Calculated properties

We ran PBEsol on HSE06 geometries on a complex of Al-site Y and an O monovacancy in sapphire (Al2O3) (charge +1, spin 1/2, about C1 symmetry, nucleus: Al with 5 O at 1.79 to 1.98 Å, 2.94 Å from the atom with the most spin) and found that its ²⁷Al nuclear quadrupole coupling constant (NQCC) is 4.18 MHz and its Voronoi atomic spin population ρ is 0.131 electrons. We ran r2SCAN on HSE06 geometries on a complex of Al-site Hf and N-site S in 2H-AlN (charge +1, spin 1/2, about Cs symmetry, nucleus: Al with 4 N at 1.86 to 1.90 Å, 3.23 Å from the atom with the most spin, mean of 2 alike) and found that its ²⁷Al nuclear quadrupole coupling constant (NQCC) is -2.84 MHz and its Voronoi atomic spin population ρ is 0.006 electrons. We ran r2SCAN on HSE06 geometries on a complex of Si-site Al and O-site S in alpha-quartz SiO2 (space group #154) (charge +2, spin 1/2, about C1 symmetry, nucleus: Al with 4 O at 1.66 to 1.92 Å and 1 Si at 2.62 Å, part of the defect, 3.57 Å from the atom with the most spin) (remark: the sign means little, as η is near 1) and found that its ²⁷Al nuclear quadrupole coupling constant (NQCC) is 18.1 MHz. When Al on Ge's site next to Y on Ge's site in alpha-quartz GeO2 (space group P3121) (charge -1, spin 1/2, about C1 symmetry, nucleus: Al with 4 O at 1.72 to 1.81 Å, part of the defect, 1.81 Å from the atom with the most spin) is calculated with PBEsol on HSE06 geometries, the ²⁷Al nuclear quadrupole coupling constant (NQCC) is 10.9 MHz and the Voronoi atomic spin population ρ is -0.009 electrons. We ran PBEsol on HSE06 geometries on a complex of Zr-site Al and O-site N in monoclinic ZrO2 (space group #14) (charge +1, spin 1/2, on the O site with 3 Zr at a mean 2.09 Å, about C1 symmetry, nucleus: Al with 4 O at 1.79 to 2.08 Å and 1 N at 1.93 Å, part of the defect, 1.93 Å from the atom with the most spin) (remark: this charge is never the stable one) and found that its ²⁷Al nuclear quadrupole coupling constant (NQCC) is -6.96 MHz and its Voronoi atomic spin population ρ is -0.001 electrons. When a complex of Si-site Al and Si-site B in Si2N2O (space group #36) (charge 0, spin 1, about C1 symmetry, nucleus: Al with 1 O at 1.70 Å and 3 N at 1.81 to 1.93 Å, part of the defect, 1.93 Å from the atom with the most spin) is calculated with HSE06, the ²⁷Al nuclear quadrupole coupling constant (NQCC) is 10.1 MHz, the asymmetry of the EFG tensor is 0.04, the Voronoi atomic spin population ρ is -0.001 electrons, the atomic s spin population ρs (PAW sphere) is -0.003 electrons, the PAW-sphere p spin population of the atom is -0.006 electrons and the d-projected spin magnetization within the atom's PAW sphere is 0.002 electrons. We ran PBEsol on HSE06 geometries on a complex of In-site Al and In-site Mo in bixbyite In2O3 (charge +1, spin 1, on the In site with 6 O at a mean 2.18 Å and the In site with 6 O at a mean 2.19 Å, about C1 symmetry, nucleus: Al with 6 O at 1.94 to 2.15 Å, part of the defect, 3.3 Å from the atom with the most spin) (remark: not a gapped ground state in this method) and found that its ²⁷Al nuclear quadrupole coupling constant (NQCC) is 4.83 MHz and its Voronoi atomic spin population ρ is 0.009 electrons.